{"compound": "ZnCuIr2", "space_group": "P4mm, tetragonal", "system": "(110) slab, 3.8 Å thick film", "method": "PBEsol", "surface energy [J/m^2]": 2.50}
{"compound": "Sn2Cu", "space_group": "Pnma, orthorhombic", "system": "(001) slab, 17.6 Å thick film", "method": "PET-MAD-S 1.6 (machine-learned potential)", "surface energy [J/m^2]": 0.36}